DFT results

LAK on r2SCAN geometries run on non-crystalline In-Zn oxide of metal composition In:Zn = 1:2, Zn atom (bonded to 5 O; 3.01 Å from the defect) at an O vacancy holding one H (charge -1; as H on metal; the missing O was bonded to 3 In and 2 Zn; nearest metals In at 1.8 Å, Zn at 2.1 Å, In at 2.3 Å, In at 2.8 Å and Zn at 2.9 Å) (remark: such values missed their lab check; a learned potential made the glass; it may ionize in a larger cell; metals trap two of the electrons, and in HSE06 such forms are almost never as stable as charge +1) finished: quadrupole coupling C_Q of ⁶⁷Zn = -9.5 MHz
r²SCAN run on amorphous Ga-Zn oxide (Ga:Zn = 1:5), Zn atom (bonded to 4 O; 3.48 Å from the defect) at interstitial H (charge +1; as a hydroxyl; nearest metals Zn at 2.5 Å, Zn at 2.5 Å, Ga at 2.7 Å, Zn at 2.9 Å and Zn at 3.3 Å) (remark: such values missed their lab check; a learned potential made the glass; the sign means little, as η is near 1) finished: quadrupole coupling C_Q of ⁶⁷Zn = -21.4 MHz, field-gradient asymmetry η = 0.96
r²SCAN run on amorphous mixed oxide of indium, gallium and zinc in the atomic proportions 2:1:3, Zn atom (bonded to 4 O; 3.93 Å from the defect) at an O vacancy (charge +2; the missing O was bonded to 2 In and 2 Zn; nearest metals Zn at 2.1 Å, In at 2.3 Å, In at 2.3 Å, Zn at 2.4 Å and Zn at 3.5 Å) (remark: such values missed their lab check; a learned potential made the glass; the sign means little, as η is near 1) finished: quadrupole coupling C_Q of ⁶⁷Zn = -16.5 MHz, field-gradient asymmetry η = 0.99
HSE06 on r2SCAN geometries run on non-crystalline In-Zn oxide of metal composition In:Zn = 1:3, Zn atom (neighbours O at 1.95, 2.02 and 2.15 Å; H at 1.63 Å; nearest metal Zn at 3.09 Å; 1.63 Å from the defect) at two interstitial H from a split H2 (charge 0; as one H on metal and a hydroxyl; the metals nearest to either H are Zn at 1.6 Å, Zn at 1.7 Å, Zn at 2.5 Å, Zn at 2.5 Å and In at 2.7 Å) (remark: such values missed their lab check; a learned potential made the glass; includes a lasting rearrangement of the glass) finished: quadrupole coupling C_Q of ⁶⁷Zn = 34.5 MHz, field-gradient asymmetry η = 0.39
HSE06 on r2SCAN geometries run on amorphous mixed oxide of indium, gallium and zinc in the atomic proportions 1:1:4, Zn atom (bonded to 4 O; 3.88 Å from the defect) at an O vacancy (charge +2; the missing O was bonded to 4 Zn; nearest metals Zn at 1.9 Å, Zn at 2.0 Å, Zn at 2.2 Å, Zn at 2.5 Å and Zn at 3.4 Å) (remark: such values missed their lab check; a learned potential made the glass; includes a lasting rearrangement of the glass) finished: quadrupole coupling C_Q of ⁶⁷Zn = 31.8 MHz
LAK on r2SCAN geometries run on non-crystalline In-Zn oxide of metal composition In:Zn = 1:5, Zn atom (bonded to 4 O at 1.94 to 2.05 Å) (the higher in coupling of 2 such), defect-free, quenched sample 3 (remark: such values missed their lab check; a learned potential made the glass) finished: quadrupole coupling C_Q of ⁶⁷Zn = 16.9 MHz
r2SCAN with semicore states run on amorphous mixed oxide of indium, gallium and zinc in the atomic proportions 1:1:2, Zn atom (bonded to 4 O at 1.94 to 1.98 Å), defect-free, quenched sample 7 (remark: such values missed their lab check; a learned potential made the glass) finished: quadrupole coupling C_Q of ⁶⁷Zn = 6.7 MHz
LAK on r2SCAN geometries run on amorphous mixed oxide of indium, gallium and zinc in the atomic proportions 5:1:6, Zn atom (bonded to 4 O at 1.90 to 2.08 Å), defect-free, quenched sample 7 (remark: such values missed their lab check; a learned potential made the glass) finished: quadrupole coupling C_Q of ⁶⁷Zn = -24.0 MHz
LAK on r2SCAN geometries run on amorphous In-Ga-Zn oxide (In:Ga:Zn = 2:1:2), Zn atom (bonded to 4 O; 3.62 Å from the defect) at an O vacancy holding two H (charge 0; as two H on metals; the missing O was bonded to 3 In and 1 Zn; nearest metals In at 2.0 Å, Zn at 2.1 Å, In at 2.2 Å, In at 2.3 Å and Zn at 3.6 Å) (remark: such values missed their lab check; a learned potential made the glass) finished: quadrupole coupling C_Q of ⁶⁷Zn = -16.9 MHz
r²SCAN run on underdense amorphous InGaZnO4 of density 5.24 g/cm³, Zn atom (bonded to 4 O; 2.40 Å from the defect) at interstitial H (charge +1; as a hydroxyl; nearest metals Zn at 2.4 Å, Zn at 2.4 Å, Zn at 2.7 Å, In at 2.8 Å and Ga at 2.9 Å) (remark: such values missed their lab check; a learned potential made the glass; includes a lasting rearrangement of the glass; the sign means little, as η is near 1) finished: quadrupole coupling C_Q of ⁶⁷Zn = 26.0 MHz, field-gradient asymmetry η = 0.90
HSE06 on r2SCAN geometries run on amorphous mixed oxide of indium, gallium and zinc in the atomic proportions 1:3:6, Zn atom (bonded to 4 O; 3.76 Å from the defect) at interstitial H (charge -1; as H on metal; nearest metals Zn at 1.6 Å, Zn at 1.8 Å, Zn at 2.6 Å, Ga at 2.9 Å and Ga at 3.4 Å) (remark: such values missed their lab check; a learned potential made the glass; usually not the lowest form at this charge; includes a lasting rearrangement of the glass) finished: quadrupole coupling C_Q of ⁶⁷Zn = -23.6 MHz
r2SCAN with semicore states run on amorphous In-Zn oxide (In:Zn = 1:1), Zn atom (bonded to 4 O at 1.97 to 2.08 Å), defect-free, quenched sample 6 (remark: such values missed their lab check; a learned potential made the glass) finished: quadrupole coupling C_Q of ⁶⁷Zn = 33.0 MHz
LAK on r2SCAN geometries run on non-crystalline Ga-Zn oxide of metal composition Ga:Zn = 1:2, Zn atom (bonded to 4 O; 3.28 Å from the defect) at interstitial H (charge -1; as H on metal; nearest metals Zn at 1.7 Å, Zn at 1.8 Å, Zn at 2.7 Å, Zn at 3.0 Å and Zn at 3.3 Å) (remark: such values missed their lab check; a learned potential made the glass; usually not the lowest form at this charge; includes a lasting rearrangement of the glass) finished: quadrupole coupling C_Q of ⁶⁷Zn = 13.4 MHz
r²SCAN run on amorphous mixed oxide of indium, gallium and zinc in the atomic proportions 10:1:1, Zn atom (bonded to 5 O; to 4 O without the defect; 2.74 Å from the defect) at interstitial H (charge -1; as a hydroxyl; nearest metals Ga at 2.7 Å, Zn at 2.7 Å, In at 2.8 Å, In at 3.0 Å and In at 3.2 Å) (remark: such values missed their lab check; a learned potential made the glass; it may ionize in a larger cell; metals trap two of the electrons, and in HSE06 such forms are almost never as stable as charge +1; includes a lasting rearrangement of the glass) finished: quadrupole coupling C_Q of ⁶⁷Zn = -30.2 MHz, field-gradient asymmetry η = 0.77
LAK on r2SCAN geometries run on non-crystalline Ga-Zn oxide of metal composition Ga:Zn = 2:1, Zn atom (bonded to 4 O; 3.44 Å from the defect) at an O vacancy holding one H (charge -1; as H on metal; the missing O was bonded to 3 Ga; nearest metals Ga at 1.5 Å, Ga at 2.0 Å, Zn at 2.7 Å, Ga at 2.8 Å and Zn at 3.4 Å) (remark: such values missed their lab check; a learned potential made the glass; metals trap two of the electrons) finished: quadrupole coupling C_Q of ⁶⁷Zn = -29.1 MHz
HSE06 on r2SCAN geometries run on non-crystalline In-Zn oxide of metal composition In:Zn = 5:1, Zn atom (bonded to 5 O; 2.87 Å from the defect) at an O vacancy (charge +2; the missing O was bonded to 3 In; nearest metals In at 2.2 Å, In at 2.4 Å, In at 2.7 Å, Zn at 2.9 Å and In at 3.4 Å) (remark: such values missed their lab check; a learned potential made the glass) finished: quadrupole coupling C_Q of ⁶⁷Zn = 12.8 MHz
HSE06 on r2SCAN geometries run on non-crystalline In-Zn oxide of metal composition In:Zn = 2:1, Zn atom (bonded to 4 O; to 5 O without the defect; 3.71 Å from the defect) at an O vacancy holding one H (charge +1; as H on metal; the missing O was bonded to 4 In; nearest metals In at 2.1 Å, In at 2.2 Å, In at 2.4 Å, In at 2.8 Å and Zn at 3.7 Å) (remark: such values missed their lab check; a learned potential made the glass; the structure isn't a minimum in HSE06) finished: quadrupole coupling C_Q of ⁶⁷Zn = 31.0 MHz
r2SCAN with semicore states run on amorphous mixed oxide of indium, gallium and zinc in the atomic proportions 1:3:2, Zn atom (bonded to 5 O at 1.94 to 2.20 Å), defect-free, quenched sample 8 (remark: such values missed their lab check; a learned potential made the glass) finished: quadrupole coupling C_Q of ⁶⁷Zn = 14.1 MHz
r²SCAN run on amorphous mixed oxide of indium, gallium and zinc in the atomic proportions 1:4:1, Zn atom (bonded to 4 O; to 5 O without the defect; 3.34 Å from the defect) at an O vacancy holding two H (charge 0; as two H on metals; the missing O was bonded to 3 Ga; nearest metals Ga at 2.1 Å, Ga at 2.3 Å, Ga at 2.9 Å, Zn at 3.0 Å and Ga at 3.2 Å) (remark: such values missed their lab check; a learned potential made the glass; includes a lasting rearrangement of the glass) finished: quadrupole coupling C_Q of ⁶⁷Zn = -17.6 MHz, field-gradient asymmetry η = 0.43
LAK on r2SCAN geometries run on amorphous mixed oxide of indium, gallium and zinc in the atomic proportions 1:2:1, Zn atom (bonded to 4 O; to 5 O without the defect; 2.46 Å from the defect) at an O vacancy (charge +2; the missing O was bonded to 2 Ga and 2 Zn; nearest metals Ga at 2.1 Å, Zn at 2.2 Å, Zn at 2.5 Å, Ga at 2.6 Å and Ga at 3.4 Å) (remark: such values missed their lab check; a learned potential made the glass) finished: quadrupole coupling C_Q of ⁶⁷Zn = 21.3 MHz
r2SCAN with semicore states run on amorphous mixed oxide of indium, gallium and zinc in the atomic proportions 2:3:1, Zn atom (bonded to 4 O at 1.88 to 2.31 Å), defect-free, quenched sample 5 (remark: such values missed their lab check; a learned potential made the glass) finished: quadrupole coupling C_Q of ⁶⁷Zn = 38.4 MHz
r2SCAN with semicore states run on amorphous mixed oxide of indium, gallium and zinc in the atomic proportions 3:2:1, Zn atom (bonded to 4 O at 1.97 to 2.01 Å), defect-free, quenched sample 7 (remark: such values missed their lab check; a learned potential made the glass; the sign means little, as η is near 1) finished: quadrupole coupling C_Q of ⁶⁷Zn = -17.8 MHz
LAK on r2SCAN geometries run on amorphous mixed oxide of indium, gallium and zinc in the atomic proportions 2:1:1, Zn atom (bonded to 4 O at 1.89 to 2.00 Å), defect-free, quenched sample 8 (remark: such values missed their lab check; a learned potential made the glass) finished: quadrupole coupling C_Q of ⁶⁷Zn = -16.4 MHz
HSE06 on r2SCAN geometries run on non-crystalline Ga-Zn oxide of metal composition Ga:Zn = 1:1, Zn atom (bonded to 4 O; 3.88 Å from the defect) at an O vacancy (charge +2; the missing O was bonded to 2 Ga and 1 Zn; nearest metals Ga at 2.0 Å, Ga at 2.4 Å, Zn at 2.7 Å, Ga at 3.5 Å and Ga at 3.7 Å) (remark: such values missed their lab check; a learned potential made the glass) finished: quadrupole coupling C_Q of ⁶⁷Zn = 28.1 MHz